- NiCu₂Al intermetallic (No. 156): EAM (force field) c44 24.99 GPa, isotropic Poisson ratio (VRH) 0.331, polycrystalline longitudinal sound velocity 3.959 km s⁻¹, v_t (polycrystal) 1.990 km s⁻¹, θ_D from elastic constants 285.5 K
- Nb₂WMo₂ intermetallic (No. 139): MACE-MPA-0 (machine-learned potential) c44 54.61 GPa, isotropic Poisson ratio (VRH) 0.357, polycrystalline longitudinal sound velocity 5.892 km s⁻¹, v_t (polycrystal) 2.779 km s⁻¹, θ_D from elastic constants 364.2 K
- Pb2HfZrO6 (R3m): SevenNet-0 (machine-learned potential) c44 38.37 GPa, isotropic Poisson ratio (VRH) 0.315, polycrystalline longitudinal sound velocity 4.675 km s⁻¹, v_t (polycrystal) 2.431 km s⁻¹, θ_D from elastic constants 328.7 K
- Ni₃SnPbS₂ (nickel tin lead sulfide) (No. 166): SevenNet-0 (machine-learned potential) c44 24.57 GPa, highest zone-center phonon frequency of the computed cell 388.8 cm⁻¹, mixing energy relative to Ni₃Pb₂S₂ and Ni₃Sn₂S₂ in the R-3m structure -2.881 meV per atom, isotropic Poisson ratio (VRH) 0.333, polycrystalline longitudinal sound velocity 3.275 km s⁻¹, v_t (polycrystal) 1.640 km s⁻¹
- Ti₂Co₃Al₃ intermetallic (No. 160): EAM (force field) c44 32.16 GPa, isotropic Poisson ratio (VRH) 0.317, polycrystalline longitudinal sound velocity 5.277 km s⁻¹, v_t (polycrystal) 2.732 km s⁻¹, θ_D from elastic constants 369.9 K
- NiIn2 (I4/mcm): SevenNet-l3i5 (machine-learned potential) c44 18.07 GPa, isotropic Poisson ratio (VRH) 0.372, polycrystalline longitudinal sound velocity 3.619 km s⁻¹, v_t (polycrystal) 1.632 km s⁻¹, θ_D from elastic constants 206.5 K
- Fe₃Ni₄ intermetallic (No. 160): EAM (force field) c44 47.43 GPa
- GaIn₂PAs₂ (No. 156): SevenNet-0 (machine-learned potential) c44 18.32 GPa, isotropic Poisson ratio (VRH) 0.311, empirical-model Hv 3.254 GPa, polycrystalline longitudinal sound velocity 3.965 km s⁻¹, v_t (polycrystal) 2.076 km s⁻¹, θ_D from elastic constants 231.7 K
- InSbSeTe2 (R3m): PET-OMAD-S+D3(BJ) (machine-learned potential) c44 22.14 GPa, isotropic Poisson ratio (VRH) 0.323
- CoNi2Cu3 (P3m1): SevenNet-0 (machine-learned potential) c44 33.22 GPa, isotropic Poisson ratio (VRH) 0.373
- ScAl₂BiO₆ (scandium aluminum bismuth oxide) (No. 146): MACE-MPA-0 (machine-learned potential) c44 77.73 GPa, highest zone-center phonon frequency of the computed cell 704.8 cm⁻¹, mixing energy relative to Sc₃BiO₆ and Al₃BiO₆ in the R3 structure -29.97 meV per atom, isotropic Poisson ratio (VRH) 0.257, polycrystalline longitudinal sound velocity 6.511 km s⁻¹, v_t (polycrystal) 3.723 km s⁻¹
- Hf₂GeSiO₈ (No. 82): DFT-PBEsol c44 81.25 GPa, highest zone-center phonon frequency of the computed cell 842.8 cm⁻¹, isotropic Poisson ratio (VRH) 0.316, polycrystalline longitudinal sound velocity 6.796 km s⁻¹, v_t (polycrystal) 3.522 km s⁻¹, θ_D from elastic constants 545.0 K
- Zr₂BC (No. 166): PET-OMat-S (machine-learned potential) c44 131.0 GPa, isotropic Poisson ratio (VRH) 0.269, polycrystalline longitudinal sound velocity 7.115 km s⁻¹, v_t (polycrystal) 3.998 km s⁻¹, θ_D from elastic constants 551.7 K
- BaSrBi₅Sb (barium strontium bismuth antimonide) (No. 123): MACE-MPA-0 (machine-learned potential) c44 14.06 GPa, highest zone-center phonon frequency of the computed cell 111.9 cm⁻¹, isotropic Poisson ratio (VRH) 0.366, polycrystalline longitudinal sound velocity 2.611 km s⁻¹, v_t (polycrystal) 1.198 km s⁻¹, θ_D from elastic constants 125.1 K
- CaLaIn₂ intermetallic (No. 139): PET-OMat-S (machine-learned potential) c44 24.28 GPa, highest zone-center phonon frequency of the computed cell 171.9 cm⁻¹, mixing energy relative to CaIn and LaIn in the I4/mmm structure -12.16 meV per atom, isotropic Poisson ratio (VRH) 0.272, polycrystalline longitudinal sound velocity 3.518 km s⁻¹, v_t (polycrystal) 1.969 km s⁻¹
- AlIn₂Ga₂P₅ (aluminum indium gallium phosphide) (No. 119): GFN1-xTB (tight binding) c44 42.14 GPa, highest zone-center phonon frequency of the computed cell 388.2 cm⁻¹, mixing energy relative to In₃Ga₂P₅ and Al₃Ga₂P₅ in the I-4m2 structure -33.83 meV per atom
- SnSi₂Ge₃ (No. 156): DFT-PBE c44 38.73 GPa
- Se (P3121): PBE+D3(BJ) c44 36.22 GPa, isotropic Poisson ratio (VRH) 0.224; vs measured: C44 14.9 GPa (hexagonal, single crystal, 300 K), Poisson's ratio 0.27
- HfNbN₂ (hafnium niobium nitride) (No. 164): PET-OMat-S (machine-learned potential) c44 131.1 GPa, isotropic Poisson ratio (VRH) 0.275, polycrystalline longitudinal sound velocity 6.669 km s⁻¹, v_t (polycrystal) 3.718 km s⁻¹, θ_D from elastic constants 549.6 K
- SrAg2AlSb (I4mm): PET-OMat-S (machine-learned potential) c44 25.64 GPa
- Al4PAs3 (I-42m): GFN1-xTB (tight binding) c44 41.80 GPa, isotropic Poisson ratio (VRH) 0.305, empirical-model Hv 4.637 GPa, polycrystalline longitudinal sound velocity 5.587 km s⁻¹, v_t (polycrystal) 2.961 km s⁻¹, θ_D from elastic constants 354.0 K
- YFeNiPt₃ intermetallic (No. 187): SevenNet-0 (machine-learned potential) c44 32.04 GPa, highest zone-center phonon frequency of the computed cell 238.2 cm⁻¹, isotropic Poisson ratio (VRH) 0.359, polycrystalline longitudinal sound velocity 4.047 km s⁻¹, v_t (polycrystal) 1.896 km s⁻¹, θ_D from elastic constants 247.0 K
- NaK₃Te₂O₈ (No. 164): MACE-MPA-0 (machine-learned potential) c44 8.99 GPa, highest zone-center phonon frequency of the computed cell 793.4 cm⁻¹, isotropic Poisson ratio (VRH) 0.292, polycrystalline longitudinal sound velocity 3.757 km s⁻¹, v_t (polycrystal) 2.038 km s⁻¹, θ_D from elastic constants 254.9 K
- CoCu intermetallic (No. 187): MACE-MPA-0 (machine-learned potential) c44 46.98 GPa, isotropic Poisson ratio (VRH) 0.337, polycrystalline longitudinal sound velocity 5.210 km s⁻¹, v_t (polycrystal) 2.581 km s⁻¹, θ_D from elastic constants 382.8 K